## unsupported (-111) nanosheet comprising 5 cationic layers of m-HfO2 (P21/c), with 1 H2O taken up on each face per 44 Å² cell
one-shot HSE06 on r2SCAN+rVV10 orbitals and geometries results
remark: the same calculation in r2SCAN+rVV10 missed its lab check
surface energy (mean of both faces, relative to the crystal and free H2O at 0 K): 0.66 J/m2
energy change from the bare film (per H2O taken up, negative if favorable): -1.284 eV